Crystal	Symmetry	Case	Theory	Remark	Result
Mn4VZr	F-43m	v_Zr^0 center, 24-atom cell, from the pure elements	PET-OMat-S (machine-learned potential)	-	energy of formation 3.42 eV
MoHfSi4	P4/mmm	(110) surface plane, 9.1 Å film	WC	-	vacuum work function 4.24 eV
PtGeS	Pca21	-	rMS-RPBEl	doubtful: it includes the strain energy of another functional's geometry	formation energy per atom -0.53 eV per atom
InSnAu4Sb2Bi4	Pm	-	vdW-DF3-opt2	doubtful: it includes the strain energy of another functional's geometry	formation energy referenced to the R3m phases of InAu2SbBi2 and SnAu2SbBi2 1.500 meV per atom
Ta3TiO6	R-3	S_O center (4-fold site), 1 in 24	GGA-PBEsol	-	energy of substitution 3.33 eV
TiSc4Sb5	I4/mmm	(110) surface plane, 11.5 Å film	GGA-PBEsol	-	surface energy γ 0.60 J/m^2
SnAg2AsSe4	P1	V_Ag^0 center (site 1 of 2), 32-atom cell, from the pure elements	GGA-PBEsol	-	energy of formation 0.31 eV
Rb2CdPb	Cmcm	neutral Rb vacancy, 32-atom cell	r²SCAN	doubtful: the moment doesn't fit the electron count, so bands are partly filled on this k-mesh	calculated widest gap in the density of states around E_F 0.233 eV; calculated gap between the highest occupied and lowest unoccupied levels 0.000 eV
Ga3RhCa	I4mm	-	GGA-PBEsol	-	formation energy per atom -0.55 eV per atom
Cu3Au5	Cmmm	Cd_Au center (site 1 of 3), 1 in 20	r²SCAN	-	mean density of states in a window of roughly ±0.4 eV centred on E_F 0.277 states/eV per atom
GaZn2CuTe4	I-42m	Br_Te center, 1 in 16	PET-OMAD-S (machine-learned potential)	-	energy of substitution 0.21 eV
rubidium permanganate	Pnma	(001) surface plane, 11.4 Å film	r2SCAN+SOC	-	ionization potential (IP) 7.70 eV